Simulation summary

Calculations on an adlayer of CHC on Al-terminated Al3Ta(110) (1.4 nm² cell) with rev-vdW-DF2 (remark: not checked against measurements; the surface itself rearranges; at best metastable in rev-vdW-DF2) yield a mean formation energy per adsorbate (11.5 per nm², against CH4(g) and H2(g)) of 3.66 eV.
With r2SCAN+rVV10//rev-vdW-DF2, we obtain for an adlayer of NH on Si-terminated C49-TiSi2(021) (axes a < c < b) (1.36 nm² cell) (remark: not checked against measurements; the surface itself rearranges) a mean formation energy per adsorbate (14.7 per nm², against NH3(g) and H2(g)) of -0.54 eV and a mean formation energy per adsorbate (15.5 per nm², against NH3(g) and H2(g)) of -0.49 eV.
Calculations on Ir/Ir(211) (periodic surface cell of 1.09 square nanometres) with RPBE//rev-vdW-DF2 (remark: not checked against measurements) yield a mean formation energy per adsorbate (0.9 per nm², against Ir(s)) of 0.47 eV, a mean formation energy per adsorbate (5.5 per nm², against Ir(s)) of 0.03 eV, a mean formation energy per adsorbate (11.0 per nm², against Ir(s)) of 0.04 eV, a mean formation energy per adsorbate (16.4 per nm², against Ir(s)) of 0.03 eV and a mean formation energy per adsorbate (18.3 per nm², against Ir(s)) of 0.27 eV.
With r2SCAN+rVV10//rev-vdW-DF2, we obtain for a CH adlayer on the Si-terminated IrSi(011) surface (axes b < a < c) (periodic surface cell of 1.57 square nanometres) (remark: not checked against measurements; the surface itself rearranges) a mean formation energy per adsorbate (7.6 per nm², against CH4(g) and H2(g)) of 1.81 eV, a mean formation energy per adsorbate (10.2 per nm², against CH4(g) and H2(g)) of 1.91 eV, a mean formation energy per adsorbate (10.8 per nm², against CH4(g) and H2(g)) of 2.00 eV, a mean formation energy per adsorbate (11.4 per nm², against CH4(g) and H2(g)) of 2.07 eV, a mean formation energy per adsorbate (12.1 per nm², against CH4(g) and H2(g)) of 2.12 eV and a mean formation energy per adsorbate (12.7 per nm², against CH4(g) and H2(g)) of 2.21 eV.
With optB88-vdW//rev-vdW-DF2, we obtain for an N,N'-dimethylacetamidinate adlayer on the (111) surface of nickel (1.32 nm² cell, Me-amd: N,N'-dimethylacetamidinate) (remark: not checked against measurements) a mean formation energy per adsorbate (0.8 per nm², against CH4(g), NH3(g) and H2(g)) of 3.00 eV, a mean formation energy per adsorbate (1.5 per nm², against CH4(g), NH3(g) and H2(g)) of 3.04 eV, a mean formation energy per adsorbate (2.3 per nm², against CH4(g), NH3(g) and H2(g)) of 3.08 eV, a mean formation energy per adsorbate (3.0 per nm², against CH4(g), NH3(g) and H2(g)) of 3.07 eV and a mean formation energy per adsorbate (3.8 per nm², against CH4(g), NH3(g) and H2(g)) of 3.37 eV.
With rev-vdW-DF2, we obtain for SiCl adsorbed on Co/Si-terminated CoSi$_{2}$(110) (periodic surface cell of 1.21 square nanometres) (remark: not checked against measurements; lies above a mixture of thinner and denser layers in rev-vdW-DF2) a mean formation energy per adsorbate (3.3 per nm², against SiH4(g), HCl(g) and H2(g)) of -1.66 eV, a mean formation energy per adsorbate (4.9 per nm², against SiH4(g), HCl(g) and H2(g)) of -1.65 eV and a mean formation energy per adsorbate (8.2 per nm², against SiH4(g), HCl(g) and H2(g)) of -1.62 eV.
With RPBE//rev-vdW-DF2, we obtain for the molybdenum (321) surface with adsorbed NH (periodic surface cell of 1.11 square nanometres) a mean formation energy per adsorbate (0.9 per nm², against NH3(g) and H2(g)) of -0.90 eV, a mean formation energy per adsorbate (3.6 per nm², against NH3(g) and H2(g)) of -0.88 eV, a mean formation energy per adsorbate (5.4 per nm², against NH3(g) and H2(g)) of -0.80 eV, a mean formation energy per adsorbate (7.2 per nm², against NH3(g) and H2(g)) of -0.72 eV, a mean formation energy per adsorbate (9.0 per nm², against NH3(g) and H2(g)) of -0.69 eV and a mean formation energy per adsorbate (10.8 per nm², against NH3(g) and H2(g)) of -0.57 eV.
Calculations on Si-terminated Mo$_{3}$Si(110) with an adlayer of N(CH$_{3}$)$_{2}$ (periodic surface cell of 1.35 square nanometres) with rev-vdW-DF2 (remark: not checked against measurements; a forced packing, past saturation) yield a mean formation energy per adsorbate (6.7 per nm², against CH4(g), NH3(g) and H2(g)) of 1.95 eV and a mean formation energy per adsorbate (7.4 per nm², against CH4(g), NH3(g) and H2(g)) of 2.31 eV.
With rev-vdW-DF2, we obtain for an adlayer of NH2 on Si-terminated PtSi(011) (axes b < a < c) (1.58 nm² cell) (remark: not checked against measurements) a mean formation energy per adsorbate (0.6 per nm², against NH3(g) and H2(g)) of -1.15 eV, a mean formation energy per adsorbate (2.5 per nm², against NH3(g) and H2(g)) of -1.16 eV and a mean formation energy per adsorbate (5.1 per nm², against NH3(g) and H2(g)) of -1.17 eV.
With rev-vdW-DF2, we obtain for the rhodium (111) surface with adsorbed SiCl (periodic surface cell of 1.01 square nanometres) a mean formation energy per adsorbate (1.0 per nm², against SiH4(g), HCl(g) and H2(g)) of -2.87 eV, a mean formation energy per adsorbate (3.0 per nm², against SiH4(g), HCl(g) and H2(g)) of -2.90 eV, a mean formation energy per adsorbate (4.0 per nm², against SiH4(g), HCl(g) and H2(g)) of -2.90 eV, a mean formation energy per adsorbate (5.0 per nm², against SiH4(g), HCl(g) and H2(g)) of -2.89 eV, a mean formation energy per adsorbate (6.0 per nm², against SiH4(g), HCl(g) and H2(g)) of -2.90 eV and a mean formation energy per adsorbate (7.0 per nm², against SiH4(g), HCl(g) and H2(g)) of -2.89 eV.
With optB88-vdW//rev-vdW-DF2, we obtain for an adlayer of NiCp on Al/Ni-terminated NiAl(110) (0.94 nm² cell) (remark: not checked against measurements) a mean formation energy per adsorbate (1.1 per nm², against Ni(s), CH4(g) and H2(g)) of 4.93 eV, a mean formation energy per adsorbate (2.1 per nm², against Ni(s), CH4(g) and H2(g)) of 4.97 eV, a mean formation energy per adsorbate (3.2 per nm², against Ni(s), CH4(g) and H2(g)) of 5.13 eV and a mean formation energy per adsorbate (4.3 per nm², against Ni(s), CH4(g) and H2(g)) of 5.39 eV.
Calculations on an adlayer of CH3O on Si-terminated hexagonal MoSi2(10-11) (1.07 nm² cell) with rev-vdW-DF2 (remark: not checked against measurements) yield a mean formation energy per adsorbate (0.9 per nm², against CH4(g), H2O(g) and H2(g)) of -0.18 eV, a mean formation energy per adsorbate (1.9 per nm², against CH4(g), H2O(g) and H2(g)) of -0.13 eV and a mean formation energy per adsorbate (2.8 per nm², against CH4(g), H2O(g) and H2(g)) of -0.07 eV.
Calculations on atomic O adlayer on Al/Rh-terminated RhAl(110) (periodic surface cell of 1.01 square nanometres) with r2SCAN+rVV10//rev-vdW-DF2 (remark: not checked against measurements; the surface itself rearranges) yield a mean formation energy per adsorbate (8.9 per nm², against O2(g)) of -3.14 eV, a mean formation energy per adsorbate (9.9 per nm², against O2(g)) of -3.10 eV and a mean formation energy per adsorbate (11.9 per nm², against O2(g)) of -2.94 eV.
Calculations on N(CH$_{3}$)$_{2}$ adsorbed on Ni/Si-terminated NiSi(111) (periodic surface cell of 1.16 square nanometres) with optB88-vdW//rev-vdW-DF2 (remark: not checked against measurements) yield a mean formation energy per adsorbate (0.9 per nm², against CH4(g), NH3(g) and H2(g)) of 0.56 eV, a mean formation energy per adsorbate (1.7 per nm², against CH4(g), NH3(g) and H2(g)) of 0.56 eV, a mean formation energy per adsorbate (2.6 per nm², against CH4(g), NH3(g) and H2(g)) of 0.56 eV, a mean formation energy per adsorbate (3.5 per nm², against CH4(g), NH3(g) and H2(g)) of 0.68 eV, a mean formation energy per adsorbate (4.3 per nm², against CH4(g), NH3(g) and H2(g)) of 0.82 eV and a mean formation energy per adsorbate (5.2 per nm², against CH4(g), NH3(g) and H2(g)) of 1.03 eV.
With optB88-vdW//rev-vdW-DF2, we obtain for an adlayer of atomic C on Co(0001) (0.85 nm² cell) (remark: not checked against measurements; lies above a mixture of thinner and denser layers in rev-vdW-DF2) a mean formation energy per adsorbate (4.7 per nm², against CH4(g) and H2(g)) of 1.91 eV.
With r2SCAN+rVV10//rev-vdW-DF2, we obtain for the N* adlayer on Si-terminated ZrSi$_{2}$(021) (cell axes c < a < b) (periodic surface cell of 0.92 square nanometres) (remark: not checked against measurements; the surface itself rearranges; lies above a mixture of thinner and denser layers in rev-vdW-DF2; may be far too high, as forms that rebuild the surface were set aside) a mean formation energy per adsorbate (13.1 per nm², against N2(g)) of -1.09 eV.
Calculations on CHC adsorbed on Al/Sc-terminated Al$_{3}$Sc(111) (periodic surface cell of 1.16 square nanometres) with r2SCAN+rVV10//rev-vdW-DF2 (remark: not checked against measurements; lies above a mixture of thinner and denser layers in rev-vdW-DF2) yield a mean formation energy per adsorbate (3.4 per nm², against CH4(g) and H2(g)) of 3.38 eV.
Calculations on an adlayer of Cp on Mo/N-terminated β-Mo2N(001) (1.62 nm² cell) with rev-vdW-DF2 (remark: not checked against measurements) yield a mean formation energy per adsorbate (0.6 per nm², against CH4(g) and H2(g)) of 3.81 eV, a mean formation energy per adsorbate (1.2 per nm², against CH4(g) and H2(g)) of 3.83 eV, a mean formation energy per adsorbate (1.9 per nm², against CH4(g) and H2(g)) of 3.84 eV, a mean formation energy per adsorbate (2.5 per nm², against CH4(g) and H2(g)) of 4.01 eV, a mean formation energy per adsorbate (3.1 per nm², against CH4(g) and H2(g)) of 4.15 eV and a mean formation energy per adsorbate (3.7 per nm², against CH4(g) and H2(g)) of 4.27 eV.
Calculations on SiH adsorbed on Co/Si-terminated CoSi(100) (periodic surface cell of 1.17 square nanometres) with r2SCAN+rVV10//rev-vdW-DF2 (remark: not checked against measurements; the slab's lower magnetic state isn't used) yield a mean formation energy per adsorbate (0.9 per nm², against SiH4(g) and H2(g)) of -0.50 eV, a mean formation energy per adsorbate (2.6 per nm², against SiH4(g) and H2(g)) of -0.79 eV, a mean formation energy per adsorbate (5.1 per nm², against SiH4(g) and H2(g)) of -0.79 eV, a mean formation energy per adsorbate (7.7 per nm², against SiH4(g) and H2(g)) of -0.77 eV, a mean formation energy per adsorbate (10.2 per nm², against SiH4(g) and H2(g)) of -0.71 eV and a mean formation energy per adsorbate (12.8 per nm², against SiH4(g) and H2(g)) of -0.52 eV.
Calculations on CN adsorbed on Si/Ti-terminated Ti$_{5}$Si$_{3}$(0001) (periodic surface cell of 1.44 square nanometres) with r2SCAN+rVV10//rev-vdW-DF2 (remark: not checked against measurements; the surface itself rearranges; run without spin, with rev-vdW-DF2's change with spin added; the program warned about an electronic state) yield a mean formation energy per adsorbate (5.6 per nm², against CH4(g), NH3(g) and H2(g)) of 1.84 eV and a mean formation energy per adsorbate (11.1 per nm², against CH4(g), NH3(g) and H2(g)) of 2.47 eV.
Calculations on an adlayer of SiF on Si-terminated HfSi(210) (axes b < c < a) (1.07 nm² cell) with optB88-vdW//rev-vdW-DF2 (remark: not checked against measurements) yield a mean formation energy per adsorbate (15.0 per nm², against HF(g), SiH4(g) and H2(g)) of -0.94 eV.
Calculations on NH adsorbed on Hf/N-terminated HfN(100) (periodic surface cell of 1.03 square nanometres) with optB88-vdW//rev-vdW-DF2 (remark: not checked against measurements; the program warned about an electronic state) yield a mean formation energy per adsorbate (1.0 per nm², against NH3(g) and H2(g)) of -0.34 eV.
With RPBE//rev-vdW-DF2, we obtain for C$_{2}$H$_{5}$ adsorbed on Al/Co-terminated CoAl(110) (periodic surface cell of 0.91 square nanometres) (remark: not checked against measurements; a forced packing, past saturation) a mean formation energy per adsorbate (9.9 per nm², against CH4(g) and H2(g)) of 3.20 eV and a mean formation energy per adsorbate (11.0 per nm², against CH4(g) and H2(g)) of 3.62 eV.
Calculations on an adlayer of atomic O on Si-terminated MnP-type RhSi(011) (axes b < a < c) (periodic surface cell of 1.58 square nanometres) with optB88-vdW//rev-vdW-DF2 (remark: not checked against measurements; the surface itself rearranges; at best metastable in rev-vdW-DF2; may be far too high, as forms that rebuild the surface were set aside) yield a mean formation energy per adsorbate (15.2 per nm², against O2(g)) of -2.30 eV.
Calculations on adsorbed layer of I atoms on Si-terminated tetragonal WSi$_{2}$(112) (periodic surface cell of 1.24 square nanometres) with r2SCAN+rVV10//rev-vdW-DF2 (remark: not checked against measurements; the surface itself rearranges) yield a mean formation energy per adsorbate (5.6 per nm², against I2(g)) of -1.52 eV, a mean formation energy per adsorbate (6.4 per nm², against I2(g)) of -1.40 eV, a mean formation energy per adsorbate (7.2 per nm², against I2(g)) of -1.31 eV, a mean formation energy per adsorbate (8.0 per nm², against I2(g)) of -1.19 eV, a mean formation energy per adsorbate (8.8 per nm², against I2(g)) of -0.97 eV and a mean formation energy per adsorbate (9.6 per nm², against I2(g)) of -0.80 eV.
With RPBE//rev-vdW-DF2, we obtain for an adlayer of atomic Ru on Ru/Si-terminated CsCl-type RuSi(110) (periodic surface cell of 0.97 square nanometres) (remark: not checked against measurements; the program warned about an electronic state) a mean formation energy per adsorbate (16.5 per nm², against Ru(s)) of 0.64 eV.
Calculations on an adlayer of Cp on Ru(10-11) (0.93 nm² cell) with RPBE//rev-vdW-DF2 (remark: not checked against measurements) yield a mean formation energy per adsorbate (1.1 per nm², against CH4(g) and H2(g)) of 5.35 eV, a mean formation energy per adsorbate (2.2 per nm², against CH4(g) and H2(g)) of 5.42 eV and a mean formation energy per adsorbate (3.2 per nm², against CH4(g) and H2(g)) of 5.82 eV.
Calculations on an adlayer of atomic P on Al-terminated θ-CuAl2(001) (1.46 nm² cell) with optB88-vdW//rev-vdW-DF2 (remark: not checked against measurements; the surface itself rearranges) yield a mean formation energy per adsorbate (5.5 per nm², against PH3(g) and H2(g)) of -1.61 eV, a mean formation energy per adsorbate (6.2 per nm², against PH3(g) and H2(g)) of -1.47 eV, a mean formation energy per adsorbate (6.8 per nm², against PH3(g) and H2(g)) of -1.35 eV and a mean formation energy per adsorbate (8.2 per nm², against PH3(g) and H2(g)) of -1.08 eV.
Calculations on Al-terminated Al$_{3}$Ti(110) with an adlayer of CH$_{3}$O (periodic surface cell of 1.4 square nanometres) with RPBE//rev-vdW-DF2 (remark: not checked against measurements) yield a mean formation energy per adsorbate (0.7 per nm², against CH4(g), H2O(g) and H2(g)) of 0.37 eV, a mean formation energy per adsorbate (2.9 per nm², against CH4(g), H2O(g) and H2(g)) of 0.39 eV, a mean formation energy per adsorbate (4.3 per nm², against CH4(g), H2O(g) and H2(g)) of 0.43 eV, a mean formation energy per adsorbate (5.7 per nm², against CH4(g), H2O(g) and H2(g)) of 0.53 eV and a mean formation energy per adsorbate (7.1 per nm², against CH4(g), H2O(g) and H2(g)) of 0.55 eV.
With r2SCAN+rVV10//rev-vdW-DF2, we obtain for an adlayer of atomic F on Si-terminated TaSi2(10-12) (1.53 nm² cell) (remark: not checked against measurements; the surface itself rearranges; lies above a mixture of thinner and denser layers in rev-vdW-DF2) a mean formation energy per adsorbate (7.9 per nm², against F2(g)) of -4.13 eV.
Calculations on an adlayer of atomic Si on Cu(111) (0.9 nm² cell) with rev-vdW-DF2 (remark: at best metastable in rev-vdW-DF2) yield a mean formation energy per adsorbate (15.5 per nm², against SiH4(g) and H2(g)) of -0.25 eV, a mean formation energy per adsorbate (16.6 per nm², against SiH4(g) and H2(g)) of -0.17 eV and a mean formation energy per adsorbate (17.7 per nm², against SiH4(g) and H2(g)) of -0.06 eV.
With RPBE//rev-vdW-DF2, we obtain for layer of Cl adatoms on the (111) surface of Pt (periodic surface cell of 1.29 square nanometres) a mean formation energy per adsorbate (10.1 per nm², against Cl2(g)) of -0.47 eV, a mean formation energy per adsorbate (10.9 per nm², against Cl2(g)) of -0.37 eV and a mean formation energy per adsorbate (14.8 per nm², against Cl2(g)) of 0.20 eV.